Simulation summary

r²SCAN gives the monoclinic Bi2Mg2Sr (100) surface (C2/m) (d_slab = 9.8 Å) a surface formation energy of 0.7 J m-2. PET-OMat-S (machine-learned potential) predicts that the cubic Na2KP (110) surface (Fm-3m) (d_slab = 10.1 Å) has a surface formation energy of 0.2 J m-2. r2SCAN+SOC gives the monoclinic IrZr2P (001) surface (P21/m) (d_slab = 14.1 Å) (remark: doubtful: it includes the strain energy of another functional's geometry) a surface formation energy of 1.9 J m-2. HSE gives the orthorhombic AuPdMg3 (001) surface (Cmcm) (d_slab = 9.4 Å) (remark: doubtful: it includes the strain energy of another functional's geometry) a surface formation energy of 1.0 J m-2. r²SCAN gives the (101) surface of SrCu4Sn2 (I4/mcm) (14.0 Å film) a surface formation energy of 1.0 J m-2. GGA-PBEsol gives the rhombohedral SnAu2Mg4 (10-11) surface (R-3m) (d_slab = 11.9 Å) a surface formation energy of 0.9 J m-2. AM05 gives the triclinic TiCsSeS2 (100) surface (P-1) (d_slab = 21.5 Å) (remark: doubtful: it includes the strain energy of another functional's geometry) a surface formation energy of 0.3 J m-2. HISS gives the (001) surface of La8Al2Ge (C2/m) (20.1 Å film) (remark: doubtful: it includes the strain energy of another functional's geometry) a surface formation energy of 0.9 J m-2. GGA-PBEsol gives the monoclinic Pd2Eu5 (001) surface (C2/c) (d_slab = 3.8 Å) a surface formation energy of 0.8 J m-2. PET-OMAD-S (machine-learned potential) gives the hexagonal ScCsS2 (11-20) surface (P63/mmc) (d_slab = 3.8 Å) a surface formation energy of 0.3 J m-2. LDA predicts that the (100) surface of Ga3N2P (Imm2) (5.1 Å film) (remark: doubtful: it includes the strain energy of another functional's geometry) has a surface formation energy of 1.4 J m-2. HSEsol gives the (100) surface of Ti2In5 (P4/mbm) (5.0 Å film) (remark: doubtful: it includes the strain energy of another functional's geometry) a surface formation energy of 1.4 J m-2. r2SCAN+SOC gives the tetragonal Zn5Hf4Sc (101) surface (P4/mmm) (d_slab = 9.6 Å) (remark: doubtful: it includes the strain energy of another functional's geometry) a surface formation energy of 2.0 J m-2. HSEsol gives the (10-10) surface of BaPdAg2 (R-3m) (8.0 Å film) (remark: doubtful: it includes the strain energy of another functional's geometry) a surface formation energy of 0.7 J m-2. r²SCAN predicts that the tetragonal Bi2RhY (100) surface (P4/nmm) (d_slab = 6.8 Å) has a surface formation energy of 0.7 J m-2. GAM predicts that the trigonal ordered Ga0.5Al1.5NP (11-20) surface (P3m1) (d_slab = 8.7 Å) (remark: doubtful: it includes the strain energy of another functional's geometry) has a surface formation energy of 0.3 J m-2. SOGGA gives the trigonal ordered Hf0.75Ti0.25As (11-20) surface (P3m1) (d_slab = 3.7 Å) (remark: doubtful: it includes the strain energy of another functional's geometry) a surface formation energy of 1.3 J m-2. BLYP predicts that the cubic SnCuPdSc (110) surface (F-43m) (d_slab = 4.5 Å) (remark: doubtful: it includes the strain energy of another functional's geometry) has a surface formation energy of 0.8 J m-2. MS0 gives the tetragonal WTaSi4 (110) surface (P4/mmm) (d_slab = 6.8 Å) (remark: doubtful: it includes the strain energy of another functional's geometry) a surface formation energy of 2.4 J m-2. PET-OMat-S (machine-learned potential) predicts that the trigonal GaMnInF6 (11-20) surface (P312) (d_slab = 8.1 Å) has a surface formation energy of 0.4 J m-2. MACE-MPA-0 (machine-learned potential) gives the trigonal Cr2SbTe6 (11-20) surface (P-31m) (d_slab = 7.0 Å) (remark: not the ground state) a surface formation energy of 0.4 J m-2. HSE gives the cubic AlV4Se8 (001) surface (F-43m) (d_slab = 15.1 Å) (remark: doubtful: it includes the strain energy of another functional's geometry) a surface formation energy of -0.2 J m-2. GGA-PBEsol gives the rhombohedral AuCs5As2 (11-20) surface (R-3m) (d_slab = 12.3 Å) a surface formation energy of 0.2 J m-2. r2SCAN+D4+SOC predicts that the cubic Sb5Se8 (001) surface (F-43m) (d_slab = 11.7 Å) (remark: doubtful: it includes the strain energy of another functional's geometry) has a surface formation energy of 0.2 J m-2. r2SCAN+D3(BJ) predicts that the (110) surface of Cu2HgSiSe2Te2 (Fmm2) (11.8 Å film) (remark: doubtful: it includes the strain energy of another functional's geometry) has a surface formation energy of 0.6 J m-2. r²SCAN predicts that the (11-20) surface of BaSrTe2 (R3m) (9.4 Å film) has a surface formation energy of 0.5 J m-2. GGA-PBEsol predicts that the (100) surface of RbAuS2 (Cmcm) (14.2 Å film) has a surface formation energy of 0.2 J m-2. HSE predicts that the monoclinic SnMn2Sr2O8 (110) surface (C2/m) (d_slab = 5.2 Å) has a surface formation energy of 0.8 J m-2. GGA-PBEsol predicts that the (11-20) surface of TaFeB4 (P6/mmm) (9.3 Å film) has a surface formation energy of 3.0 J m-2. HISS gives the tetragonal Ga2Au2Y (100) surface (P4/nmm) (d_slab = 10.6 Å) (remark: doubtful: it includes the strain energy of another functional's geometry) a surface formation energy of 1.2 J m-2. GGA-PBEsol predicts that the (010) surface of CaO3 (Aea2) (9.1 Å film) has a surface formation energy of 0.6 J m-2. r2SCAN+SOC gives the (11-20) surface of LaRhGa (P63/mmc) (8.7 Å film) (remark: doubtful: it includes the strain energy of another functional's geometry) a surface formation energy of 1.2 J m-2.